We ran harmonic transition-state theory on optB88-vdW//rev-vdW-DF2 on the elementary step CH₃OH* → CH₂OH* + H* on CO-covered Ru(10-15) with 8.9 preadsorbed CO per nm² (1.35 nm² surface supercell) (remark: the same calculation in rev-vdW-DF2 missed its lab check on clean surfaces' barriers; the barrier may be too high, as the path starts above the reactants' lowest state; the layer rearranges into a higher form than its reference, and a lower one may exist; the search may have missed a lower arrangement of the layer) and found that its log10 of the forward rate constant in s⁻¹ (200 °C) is 4.5, its log10 of the forward rate constant in s⁻¹ (300 °C) is 5.9, its log10 of the forward rate constant in s⁻¹ (400 °C) is 7.0 and its log10 of the backward rate constant in s⁻¹ (300 °C, per site at unit coverages) is 8.7.
We ran r2SCAN+rVV10 on the band of the antisymmetric Zr-O stretch of OH bonded to two Zr (2 modes per cell) at the reacting site after the step O-H* + HfCl4 → O-HfCl3* + HCl on hydroxylated (001)-oriented monoclinic ZrO₂ surface with 7.5 × 10¹⁴ bridging OH/cm² (1.1 nm² supercell) (remark: not checked against measurements; the product may have lower forms; less sure, as it couples to atoms that were held) and found that its infrared intensity (per cell, field normal to the surface) is 13 km/mol.
When a surface N atom (bonded to 3 Ga, and to Mg of the adsorbate; level with the adsorbate-free surface's top heavy atom) beside intact adsorbed MgCp2 on GaN(10-10) (clean surface) (θ = 1.01 nm⁻²) is calculated with r2SCAN+rVV10 (remark: partly dissociated, with a bond stretched by over 18%), the shortest bond length N-Ga is 1.90 Å, the longest bond length N-Ga is 1.93 Å and the bond length N-Mg (to the adsorbate) is 2.09 Å.
We ran r2SCAN ΔSCF on r2SCAN+rVV10 geometries on a Ga atom (in C2H6Ga; bonded to 2 C, and to 2 O of the surface) of the adsorbed product of the step O-H* + GaMe3 → O-GaMe2* + CH4 on OH/H-terminated Ge(100)-(2×1) (one of each per dimer, all OH on the same side of the dimer row) (θ = 0.78 nm⁻²) (remark: its lab check passed, but had no case like this; its calibration, in a metal, may not carry over; the product may have lower forms) and found that its core-level Ga 2p3/2 binding energy (from the vacuum level of the adsorbate-free surface, calibrated to one measured line) is 1121.56 eV.
When the CHCCHCHCHC* fragmentation step giving CHCCH* + CHCHC* on a TiN(100) slab with an N/Ti mixed termination is calculated with optB88-vdW//rev-vdW-DF2 (remark: not checked against measurements), the reaction energy (each species adsorbed separately) is 1.04 eV.
When an O atom (bonded to 1 In and 3 Zn; 3.39 Å from the defect) at interstitial H (charge -1; as a hydroxyl; nearest metals Zn at 2.4 Å, Zn at 2.4 Å, Zn at 2.7 Å, Zn at 2.8 Å and Zn at 2.9 Å) in amorphous In-Zn oxide (In:Zn = 1:3) is calculated with r²SCAN (remark: such values missed their lab check; a learned potential made the glass; it may ionize in a larger cell; metals trap two of the electrons, and in HSE06 such forms are almost never as stable as charge +1; includes a lasting rearrangement of the glass), the quadrupole coupling C_Q of ¹⁷O is -2.15 MHz and the field-gradient asymmetry η is 0.89.
We ran r²SCAN on an In atom (bonded to 5 O at 2.03 to 2.29 Å) in amorphous In-Ga-Zn-O (In:Ga:Zn = 3:2:1) (sample 6, generated by quenching, no defect introduced) (remark: such values missed their lab check, which had only other elements; a learned potential made the glass) and found that its quadrupole coupling C_Q of ¹¹⁵In is 174 MHz and its field-gradient asymmetry η is 0.78.
We ran HSE06 on r2SCAN geometries on an In atom (neighbours O at 2.10, 2.11, 2.12, 2.17 and 2.27 Å; nearest metal Ga at 2.85 Å; 2.8 Å from the defect) at interstitial H (charge +1; as a hydroxyl; nearest metals Zn at 2.4 Å, In at 2.6 Å, In at 2.7 Å, In at 2.8 Å and In at 3.4 Å) in amorphous In-Ga-Zn-O (In:Ga:Zn = 3:1:1) (remark: such values missed their lab check, which had only other elements; a learned potential made the glass) and found that its quadrupole coupling C_Q of ¹¹⁵In is 401 MHz and its field-gradient asymmetry η is 0.21.
When a C atom (bonded to 3 H and C; one of 2 alike) of intact adsorbed iPrOH on fluorinated monoclinic HfO2(001), with 7.6 bridging F per nm² (coverage 0.95 per nm²) is calculated with HSE06 ΔSCF on r2SCAN+rVV10 geometries (remark: its lab check passed, but had no case like this; one of several forms of this termination; the surface is metastable, as it has a lower form), the core-level C 1s binding energy (from the vacuum level of the adsorbate-free surface, calibrated to one measured line) is 290.59 eV.
When an H atom (neighbours Ga at 1.52 Å (which has 3 O); nearest O at 2.58 and 2.83 Å; H at 2.05 Å) at an O vacancy holding two H (charge 0; as two H on metals; the missing O was bonded to 3 Ga; nearest metals Ga at 1.8 Å, Ga at 2.1 Å, Ga at 2.2 Å, Zn at 3.4 Å and Ga at 3.5 Å) in amorphous oxide of Ga and Zn in the atomic ratio 2:1 is calculated with HSE06 on r2SCAN geometries (remark: such values missed their lab check, which had only other elements; a learned potential made the glass), the quadrupole coupling C_Q of ²H is 0.085 MHz and the field-gradient asymmetry η is 0.05.
When the band of the O-H stretch of hydrogen-bonded OH bonded to Si (the higher in wavenumber of 2 such; one mode per cell) at the reacting site after the step O-H* + SiMe3(NC4H8) → O-SiMe2(NC4H8)* + CH4 on low-cristobalite SiO₂(101) (single-silanol coverage: 4.9 nm⁻²) (1.6 nm² supercell) is calculated with PBEsol (remark: not checked against measurements; the product may have lower forms), the infrared intensity (per cell, field normal to the surface) is 1.0 km/mol.
When a B–Y defect pair (BAl–YAl) in wurtzite aluminum nitride (charge -1, Cs symmetry, local vibrational mode: the 3rd highest of 3, mostly of atoms other than the defect's B, in a phonon gap) is calculated with r²SCAN (remark: its lab check passed, but had no case like this), the isotope shift of the harmonic wavenumber (¹⁰B in place of ¹¹B at the defect's B) is 1.5 cm-1.
When a Ga atom (bonded to 4 O; 3.02 Å from the defect) at an O vacancy (charge +2; the missing O was bonded to 3 Ga; nearest metals Ga at 2.1 Å, Ga at 2.2 Å, Ga at 3.0 Å, Ga at 3.1 Å and Ga at 3.3 Å) in Ga₂O₃ in the amorphous state is calculated with r²SCAN (remark: such values missed their lab check; a learned potential made the glass), the quadrupole coupling C_Q of ⁷¹Ga is -18.6 MHz and the field-gradient asymmetry η is 0.83.
When wurtzite AlN co-doped with Mg (8.33% of cation sites) and Hf (8.33% of cation sites) ((0001) layer, +1% biaxial strain, one quasi-random Al₄₀Mg₄Hf₄N₄₈ structure, lowest polarization-inversion path found with no constraint on the path, 48 formula units) is calculated with HSE06 on r2SCAN+rVV10 geometries (remark: not checked against measurements), the switching barrier is 74.1 meV per formula unit.
We ran r2SCAN on r2SCAN+rVV10 geometries on a Zn atom (in C2H5Zn; bonded to C, and to 3 W of the surface) of the adsorbed product of the step ZnEt2 → ZnEt* + Et* on W(110)-(2×1) with 0.5 ML of O in threefold hollow sites (θ = 0.88 nm⁻²) (remark: the product may have lower forms) and found that its Bader charge of Zn (ground state) is 0.43 e, its Bader charge of Zn (with the core hole, counting its charge) is 0.68 e and its adsorbate's gain of Bader electrons with the core hole (which overstates the charge transfer) is 0.79.
When SiMe3Cl adsorbed on β-Si3N4(0001) with 6.0 Si-H and 6.0 NH per nm² (0.67 intact molecules per nm²) is calculated with ωB97M-V//r2SCAN+rVV10 (remark: not checked against measurements), the adsorption energy (negative if bound) is -0.56 eV.
When Ir(CH₂CHCH₂)₂(CH₂CCH₂)* on CH₃C-precovered Ir(111), 5.0 CH₃C nm⁻² (1.61 nm² surface supercell) is calculated with RPBE//rev-vdW-DF2 (remark: the same calculation in rev-vdW-DF2 missed its lab check on clean surfaces), the formation energy (against Ir(s), CH4(g) and H2(g)) is 13.42 eV and the change in adsorption energy from the clean surface (positive if weaker) is 2.85 eV.
We ran LC-ωPBE-D3(BJ)/SMD//B3LYP-D4 with no outer waters on aqueous complex formation ([Zn(H₂O)₆]^2+ + C₆H₁₈N₄ = [Zn(C₆H₁₈N₄)(H₂O)₂]^2+ + 4 H₂O) (ligand, in any protonation state: triethylenetetramine) (remark: the same calculation in ωB97M-V/SMD missed its lab check; the method's mean absolute error on like measurements is 10.4 log units) and found that its log10 of the binding constant at 25 °C is 29.9.
We ran HSE06 on Pb on Al's site in alpha-Al2O3 (R-3c) (charge 0, spin 1/2, about C3 symmetry, nucleus: Al with 6 O at 1.83 to 2.01 Å, 3.37 Å from the atom with the most spin, mean of 3 alike) (remark: the isotropic part lacks core polarization) and found that its principal ²⁷Al hyperfine value (smallest in size) is -2.71 MHz, its principal ²⁷Al hyperfine value (middle in size) is -3.79 MHz and its principal ²⁷Al hyperfine value (largest in size) is -4.24 MHz.
We ran optB86b-vdW on r2SCAN geometries on Bi on C's site in WC (P-6m2) (rich limits set by the pure elements or spontaneous vacancies, ignoring other compounds) (remark: not checked against measurements) and found that its solution energy (W-rich, Bi from bulk Bi) is 10.95 eV and its solution energy (C-rich, Bi from bulk Bi) is 11.44 eV.
When a Zn atom (bonded to 4 O; 2.98 Å from the defect) at an O vacancy (charge 0; the missing O was bonded to 1 Ga and 3 Zn; nearest metals Ga at 1.6 Å, Zn at 1.7 Å, Zn at 1.8 Å, Zn at 2.7 Å and Zn at 3.0 Å) in amorphous In-Ga-Zn oxide (In:Ga:Zn = 1:3:6) is calculated with r²SCAN (remark: such values missed their lab check; a learned potential made the glass), the quadrupole coupling C_Q of ⁶⁷Zn is -16.8 MHz and the field-gradient asymmetry η is 0.29.
When interstitial O at the Σ5 (210)[001] symmetric tilt grain boundary in fcc Cu (one O atom per 0.14 nm² of boundary, pulled along its normal at 0 K with the lateral lattice held, 30-site bicrystal 3.6 Å across at its narrowest with boundaries 12 Å apart, strain counted from the clean bicrystal's length) is calculated with r²SCAN, the distance between the Cu-Cu neighbours that the load stretches most (at 0% strain) is 2.71 Å.
When the reaction Hf(MeCp)2(NH)* → Hf(MeCp)(NH)* + (MeCp)* on Hf/N-terminated HfN(100) is calculated with harmonic transition-state theory on rev-vdW-DF2 (remark: this method missed its lab check on barriers), the log10 of the backward rate constant in s⁻¹ (300 °C, per site at unit coverages) is 8.9.
When perovskite SrHfO₃ with 1 Hf replaced by In and 1 O by F in a supercell of 8 formula units (relaxed to zero stress, lowest-energy configuration sampled, SG P1) is calculated with DD-PBE0 on r2SCAN+rVV10 geometries (remark: not checked against measurements), the calculated band gap is 6.19 eV.
We ran HISS on an As dangling bond (backed by two Ga and one In) with added OH near the interface of Al2O3 on In0.5Ga0.5As(110) (1.0 Å deep in In₀.₅Ga₀.₅As from interface 2, the bottom (110) face of In₀.₅Ga₀.₅As in contact with Al₂O₃) (remark: one site in one model; the site was built around H, so may be tight; a lower structure may be missing; the passivant also bonds to other atoms; not checked against measurements) and found that its passivation reaction energy (negative if exothermic) exchanging atoms with O2 molecules and H2 molecules (Fermi level at mid-gap of In0.5Ga0.5As) is -1.93 eV and its passivation reaction energy (negative if exothermic) from H2O, releasing 1/2 H2 (Fermi level at mid-gap of In0.5Ga0.5As) is 0.83 eV.
We ran RPBE//r2SCAN+rVV10 on the removal of one surface atom as CO2(g) on (11-20) face of 4H-SiC, initially bare, after uptake of 22.4 O per square nanometre (surface unit cell of 1.07 nm²) (remark: not checked against measurements; a lower structure may exist; a rebuilt layer, which a real surface needn't reach; an upper bound) and found that its removal energy (at the easiest site found, with any ligands taken from the surface) is 0.11 eV.
We ran HSE06 on r2SCAN geometries on an O atom (bonded to 2 In and 2 Ga at 1.91 to 2.44 Å) in amorphous In-Ga oxide (In:Ga = 1:1) (defect-free, quenched sample 6) (remark: such values missed their lab check; a learned potential made the glass; the sign means little, as η is near 1) and found that its quadrupole coupling C_Q of ¹⁷O is -2.36 MHz.
We ran RPBE//rev-vdW-DF2 on Si₃H₈ adsorbed on a silicon-terminated TaSi₂(10-12) slab precovered with 7.9 bromine atoms per nm² (1.53 nm² surface supercell) (remark: the same calculation in rev-vdW-DF2 missed its lab check on clean surfaces; the surface itself rearranges; an adsorbed state may be short-lived; it may split as it lands; the layer has a lower arrangement that the search missed; may include a further rebuilding of the surface; the clean surface was searched harder than the layer; it binds differently on the clean surface) and found that its change in adsorption energy from the clean surface (positive if weaker) is 0.32 eV.
When Mo_3 cluster on the clean InP(110) surface (putative global minimum, including any reaction with the surface) is calculated with r2SCAN+rVV10 (remark: an atom lies within the surface; the lowest form lies wholly beneath the top layer; it reacts with the surface, and a lower structure may well be missing), the net Hirshfeld spin moment on the cluster is 2.4 μB and the adhesion energy against the free cluster frozen in this shape (positive if bound) is 11.71 eV.
When a single Ta adatom on a MoSe₂ monolayer is calculated with r2SCAN+rVV10 (remark: this method missed its lab check on metal adatoms; one such structure, met by chance), the adsorption energy from the free atom, once it has entered or rearranged the surface is -5.301 eV.
When an In atom (with a share of the trapped electrons; neighbours O at 2.17, 2.24, 2.25 and 2.26 Å; nearest metal In at 2.86 Å; 1.8 Å from the defect) at an O vacancy with one H 2.1 Å away (charge -1; as H on metal; the missing O was bonded to 3 In; the metals nearest to the vacant site are In at 1.7 Å, In at 1.8 Å, In at 2.2 Å, In at 3.6 Å and In at 3.9 Å) in amorphous In-Zn oxide (In:Zn = 5:1) is calculated with LAK ΔSCF on r2SCAN geometries (remark: not checked against measurements; a learned potential made the glass; the structure isn't a minimum in HSE06; metals trap two of the electrons, and in HSE06 such forms are almost never as stable as charge +1; without the cell's charged background, about 0.2 eV higher per unit of positive charge), the core-level In 3d binding-energy shift (relative to its element's mean in the defect-free film) is 0.02 eV.
We ran binary-encounter-Bethe (BEB) theory on G0W0 levels//ωB97X-D3(BJ) on gaseous SiH2F(NsBu2) (name: (di-sec-butylamino)fluorosilane) (remark: not checked against measurements) and found that its total electron-impact ionization cross section at 70 eV is 29.8 Å², its total electron-impact ionization cross section at 100 eV is 29.1 Å², its total electron-impact ionization cross section at 200 eV is 23.2 Å², its total electron-impact ionization cross section at 500 eV is 13.7 Å² and its total electron-impact ionization cross section at 1000 eV is 8.29 Å².